First-principles data

We ran r2SCAN+rVV10 on Ac4Ir2S in R-3m and found that its main component V$_{zz}$ of the EFG tensor at S is -0.54 ×10²¹ V/m², its electric field gradient asymmetry η at the sulfur nucleus is 0.00, its absolute value of the nuclear quadrupole coupling constant of sulfur is 0.911 MHz and its highest ν$_{NQR}$(S) is 0.456 MHz. When AsFeSe in #4 is calculated with r2SCAN, the electron DOS effective mass is 4.8 m_e, the effective density of states in the conduction band at 300 K is 2.6e+20 per cm³, the spacing of the two lowest CBs is 0.00 eV, the hole effective mass is 3.3 m_e, the density of states effective mass of holes is 4.1 m_e and the effective DOS N$_v$ (T = 300 K) is 2.1e+20 per cm³. When As$_2$C$_2$Nb$_3$Ti in #156 is calculated with r2SCAN, the bulk modulus K is 208 GPa. We ran r2SCAN+U on titanium vanadium oxide (TiVO$_4$) in #1 and found that its electron DOS effective mass is 3.4 m_e, its effective density of states in the conduction band at 300 K is 1.6e+20 per cm³, its splitting between the lowest CB and the next like-spin CB is 0.46 eV, its energy separation to the opposite-spin conduction band minimum is 0.48 eV, its hole effective mass is 7.7 m_e and its density of states effective mass of holes is 5.5 m_e. We ran r2SCAN on manganese scandium selenide (MnScSe$_3$) in #12 and found that its shortest Mn–Se bond length is 2.49 Å and its shortest Sc–Se bond length is 2.66 Å. When dysprosium aluminum silicide (Dy$_2$Al$_3$Si$_2$) in #12 is calculated with r2SCAN, the interband part of Im ε(ω) at a photon energy of 0.5 eV is 33, the interband part of Im ε(ω) at a photon energy of 0.75 eV is 32, the interband part of Im ε(ω) at a photon energy of 1 eV is 32, the interband part of Im ε(ω) at a photon energy of 1.25 eV is 30, the interband part of Im ε(ω) at a photon energy of 1.5 eV is 29 and the interband part of Im ε(ω) at a photon energy of 2 eV is 28. We ran r2SCAN on calcium gallium germanide (Ca$_4$Ga$_3$Ge) in #25 and found that its orbital-resolved DOS at E$_F$ for Ca 3d (eV⁻¹ per Ca atom) is 0.37, its orbital-resolved DOS at E$_F$ for Ga 4s (eV⁻¹ per Ga atom) is 0.023, its orbital-resolved DOS at E$_F$ for Ga 4p (eV⁻¹ per Ga atom) is 0.65, its orbital-resolved DOS at E$_F$ for Ge 4s (eV⁻¹ per Ge atom) is 0.014 and its orbital-resolved DOS at E$_F$ for Ge 4p (eV⁻¹ per Ge atom) is 0.23. We ran r2SCAN on strontium gold nitride (Sr$_{12}$Au$_5$N$_2$) in #12 and found that its main component V$_{zz}$ of the EFG tensor at N is -0.45 ×10²¹ V/m², its electric field gradient asymmetry η at the nitrogen nucleus is 0.49, its absolute value of the nuclear quadrupole coupling constant of nitrogen is 0.224 MHz and its highest ν$_{NQR}$(N) is 0.196 MHz. When Fe2AlO4 in P4122 is calculated with r2SCAN+U, the theoretical VBM–CBM gap is 0.76 eV. We ran r2SCAN on lanthanum hafnium nitride (LaHfN$_2$) in #166 and found that its λ at the reflectance dip is 570 nm and its reflectivity at the dip wavelength is 12 %. We ran r2SCAN on the Mg-Pd-Ag compound Mg$_3$Pd$_5$Ag in #193 and found that its orbital-resolved DOS at E$_F$ for Pd 4d (eV⁻¹ per Pd atom) is 0.21 and its orbital-resolved DOS at E$_F$ for Ag 4d (eV⁻¹ per Ag atom) is 0.038. When titanium manganese iron antimonide (TiMnFeSb) in #216 is calculated with r2SCAN, the Ti local moment is -1.09 μB, the Mn local moment is 3.29 μB and the Fe local moment is 2.55 μB. When BaAuZn2Sn in I4mm is calculated with r2SCAN, the orbital-resolved DOS at E$_F$ for Ba 5d (eV⁻¹ per Ba atom) is 0.60, the orbital-resolved DOS at E$_F$ for Au 5d (eV⁻¹ per Au atom) is 0.063, the orbital-resolved DOS at E$_F$ for Zn 3d (eV⁻¹ per Zn atom) is 0.006, the orbital-resolved DOS at E$_F$ for Sn 5s (eV⁻¹ per Sn atom) is 0.033 and the orbital-resolved DOS at E$_F$ for Sn 5p (eV⁻¹ per Sn atom) is 0.42. We ran r2SCAN on AgPdO3 in Cmmm and found that its enthalpy of formation is -0.36 eV per atom. When CuZnGa3 in P-1 is calculated with r2SCAN, the shortest Cu–Ga bond length is 2.38 Å and the shortest Zn–Ga bond length is 2.45 Å. We ran r2SCAN+rVV10 on Ga2AlAsSe3 in Cm and found that its C46 is 5.4 GPa. We ran r2SCAN on O$_{14}$P$_5$Y in #15 and found that its C11 is 115 GPa, its C12 is 41.4 GPa, its C13 is 37.6 GPa, its C22 is 97.5 GPa, its C23 is 40.3 GPa and its C33 is 113 GPa. When hafnium titanium indium carbide (HfTi$_3$In$_2$C$_2$) in #156 is calculated with r2SCAN, the enthalpy of formation is -0.78 eV per atom. We ran r2SCAN+U on silver cobalt fluoride (Ag$_6$CoF$_{12}$) in #2 and found that its shear elastic modulus is 14.2 GPa, its elastic modulus is 39.8 GPa, its lateral contraction ratio ν is 0.40, its ρ is 5.70 g/cm3, its bulk modulus under hydrostatic loading is 64.7 GPa and its Ranganathan–Ostoja-Starzewski anisotropy index is 0.36. We ran r2SCAN on the W-Mn-Ir compound WMnIr$_2$ in #139 and found that its average QTAIM charge of W is 1.02 e, its average QTAIM charge of Mn is 0.76 e and its average QTAIM charge of Ir is -0.89 e. When the Tm-Ir compound Tm$_3$Ir in #62 is calculated with r2SCAN, the N(E$_F$) is 0.73 per eV per atom. When HfGa3 in Pm-3m is calculated with r2SCAN, the average QTAIM charge of Hf is 1.33 e and the average QTAIM charge of Ga is -0.44 e. We ran r2SCAN+rVV10 on yttrium tin selenide (YSn$_2$Se$_4$) in #63 and found that its volume is 26.2 Å^3/atom. When AgK2RbBr5 in Cmc21 is calculated with r2SCAN+rVV10, the enthalpy of formation is -1.39 eV per atom. We ran r2SCAN on Cs2K3OsO6 in C2/m and found that its VB1–VB2 splitting in the spin channel of the VBM is 1.32 eV. When strontium zinc silicide (SrZn$_4$Si$_3$) in #123 is calculated with r2SCAN, the real part of the dielectric function at 633 nm is 8.0 and the imaginary permittivity ε″ at 633 nm is 27. When Cs$_2$GeP$_2$ in #72 is calculated with r2SCAN+rVV10, the 5p orbital population per Cs atom (occupied states) is 5.9, the normalized first moment of the occupied Cs 5p projected density of states about the VBM is -9.42 eV, the 4s orbital population per Ge atom (occupied states) is 1.3, the normalized first moment of the occupied Ge 4s projected density of states about the VBM is -9.35 eV, the 4p orbital population per Ge atom (occupied states) is 2.5 and the 3p orbital population per P atom (occupied states) is 4.1. When BaSrBi2O6 in P21 is calculated with HSE06, the theoretical E$_g$ (direct) is 1.99 eV, the theoretical band gap with SOC is 1.02 eV and the theoretical lowest direct energy gap with spin–orbit effects is 1.85 eV. When K2CuP2O7 in Pnma is calculated with r2SCAN+U, the average volume of potassium atoms by Bader partitioning is 19.0 Å³, the average volume of copper atoms by Bader partitioning is 11.2 Å³, the average volume of phosphorus atoms by Bader partitioning is 2.9 Å³ and the average volume of oxygen atoms by Bader partitioning is 16.6 Å³. When Co5Al in C2/m is calculated with r2SCAN, the intraband plasma frequency is 6.15 eV, the rms band velocity at the Fermi level is 4.38 ×10⁵ m/s, the resistivity–mean free path product (ρλ) is 8.04 ×10⁻¹⁶ Ω m², the min. plasma freq. is 5.91 eV, the max. plasma freq. is 6.36 eV and the ρ × λ (best axis) is 6.98 ×10⁻¹⁶ Ω m². When YRhAu2 in P4/mmm is calculated with r2SCAN, the average volume of yttrium atoms by Bader partitioning is 13.0 Å³, the average volume of rhodium atoms by Bader partitioning is 18.6 Å³ and the average volume of gold atoms by Bader partitioning is 20.4 Å³. When barium copper germanide (BaCu$_2$Ge) in #59 is calculated with r2SCAN, the enthalpy of formation is -0.30 eV per atom.